DFT results

- gas-phase ligand exchange Ni(CH2CHCH2)Cp + Al(N(CH3)2)3 → Ni(N(CH3)2)Cp + Al(CH2CHCH2)(N(CH3)2)2: collision-limit rate theory on PW6B95-D3(BJ)//ωB97X-D3(BJ) (remark: not checked against measurements; no saddle was found, and the real rate may be far lower; one step's saddle wasn't found in DFT; needs a change of spin, so may be far slower) log10 k (upper bound, k in cm³ molecule⁻¹ s⁻¹, singlet path, high-pressure limit, 100 °C) -22.7, log10 k (upper bound, k in cm³ molecule⁻¹ s⁻¹, singlet path, high-pressure limit, 200 °C) -19.4, log10 k (upper bound, k in cm³ molecule⁻¹ s⁻¹, singlet path, high-pressure limit, 300 °C) -17.2, log10 k (upper bound, k in cm³ molecule⁻¹ s⁻¹, singlet path, high-pressure limit, 400 °C) -15.7
- orthorhombic TiSi2 (titanium disilicide) (Fddd), substrate-free layer, 2.98 nm thick, parallel to the (001) plane, a < b < c, 14 atomic layers thick, ordered F adlayer on the top surface at 5.1 atoms/nm²: DFT-r2SCAN relaxed interlayer distance between layers 1 and 2 from the top 2.158 Å, relaxed interlayer distance between layers 2 and 3 from the top 2.146 Å, relaxed interlayer distance between layers 3 and 4 from the top 2.128 Å
- TiCpCl3 adsorbed on Al-terminated Al3Ti(110) precovered with 8.6 Cl per nm², A = 1.4 nm²: optB88-vdW//rev-vdW-DF2 (remark: the same calculation in rev-vdW-DF2 missed its lab check on clean surfaces; the surface itself rearranges; an adsorbed state may be short-lived; may include a further rebuilding of the surface; the layer is metastable; it binds differently on the clean surface) coverage-induced change in adsorption energy from the clean surface (positive if weaker) 0.31 eV
- O vacancy near the amorphous La2O3/amorphous HfO2 interface, within a-HfO2, 2.3 Å beyond interface 1, first shell of 3 Hf: DFT-HSE06 (remark: one site in one model; this method missed its lab check) ε_vert(+1→0) − E_VBM(a-La2O3) 4.47 eV, ionic relaxation energy in charge state 0 after a vertical transition from charge state +1 0.90 eV, ε_vert(0→+1) − E_VBM(a-La2O3) 2.57 eV, ionic relaxation energy in charge state +1 after a vertical transition from charge state 0 1.01 eV, mass-weighted structural difference between the equilibrium geometries in charge states +1 and 0 4.6 amu^½ Å
- monoclinic InGaZnO4 (IGZO) (P2/m), substitutional Al impurity at the Ga site neighboring a vacant Ga site (AlGa–VGa), ordered cation arrangement, net magnetization 0 μB (q = -1), 1 μB (q = -2), local-minimum rather than ground-state structure for q = -1: DFT-r2SCAN (remark: one charge is never the lowest (negative U); a lower electronic state was found; less sure for a partly filled level; such barriers missed their lab check, and real ones can be far lower) hole capture barrier E_b (classical, CCD, initial charge state q = -2) 0.00 eV, Marcus barrier height for hole trapping at the defect with charge -2 0.00 eV
- orthorhombic (Pca2_1) Hf0.5Zr0.5O2(111) ferroelectric capacitor with Ru(0001) electrodes at zero bias, 6 cation planes thick, ordered alloy, hcp Ru strained to fit the film, abrupt single-domain model, polarization counted from cubic fluorite, with Zr in place of all the outermost cations at its top interface, at the bottom electrode: PBEsol with a finer k-mesh on r2SCAN+rVV10 geometries (remark: the same calculation in r2SCAN+rVV10 missed its lab check; includes any change in the interface's bonding) electron barrier change ΔΦ_n upon polarization switching (away from the electrode minus toward it) -0.17 eV
- trigonal V2N (divanadium nitride) (P-31m), substitutional Pt impurity at the vanadium site (Pt_V): optB86b-vdW on r2SCAN geometries (remark: not checked against measurements) solution energy of Pt relative to bulk Pt and bulk V 3.11 eV
- aqueous cleavage of the Si-Si bond of SiH(OSiH3)2-SiH3 (a cluster model of silicon's native oxide) by F⁻ with NH4⁺, associative mechanism, 3 additional explicit waters, preformed etchant complex at 1 mol/L: ωB97M-V/C-PCM//B3LYP-D4 (remark: this method missed its lab check; B3LYP-D4 and ωB97M-V disagree, so the saddle may be misplaced) maximum Gibbs energy rise from the reactants or any minimum to a later transition state at 25 °C 58.4 kJ mol⁻¹, lg(k/s⁻¹) per bond from Eyring theory at 25 °C and c(preassociated etchant) = 1 mol/L 2.6
- Si(100)-(2×1):H with one H bonded to each Si of every dimer, band of the C-C stretch of CH2 bonded to C and Si (mixed with the rock of CH3 bonded to C; wag of CH2 bonded to C and Si; the higher in wavenumber of 2 such; one mode per cell) at the reacting site after the step Si-H* + Si(nPr)Cl3 → Si-Si(nPr)Cl2* + HCl, simulation cell of 1.2 nm²: r2SCAN+rVV10 (remark: not checked against measurements; the product may have lower forms) infrared intensity per cell for polarization perpendicular to the surface 0.0 km/mol
- hydroxylated α-cristobalite SiO2(101) (single silanols, 4.9 OH/nm²), reaction O-Ta(NMe2)4* → O-Ta(NMe2)2(NMeCH2)* + HNMe2 (hydrogen transfer between ligands; following O-H* + Ta(NMe2)5 → O-Ta(NMe2)4* + HNMe2; the grafted Ta is bonded to one O of the surface), simulation cell of area 1.63 nm²: HSE06-D3(BJ)//r2SCAN+rVV10 vacuum-referenced LUMO level of the slab after the step and desorption of any gaseous product -0.94 eV
- Al(CH3)ClF(ads) → Al(CH3)F(ads) + Cl(ads) on Al-terminated D023-ZrAl3(110): rev-vdW-DF2 (remark: this method puts whole depositions too far uphill) reaction energy for separately adsorbed reactants and products 0.03 eV
- diffusion of V_Ta along the (11-21) twin interface in TaN (WC type): DFT-r2SCAN (remark: not checked against measurements) migration barrier E_m, [1-100] direction 2.39 eV, migration barrier E_m, [11-2-6] direction 2.39 eV, migration barrier along the easiest direction, referenced to bulk 0.34 eV, migration barrier in the easiest direction minus the bulk's, plus the segregation energy -0.71 eV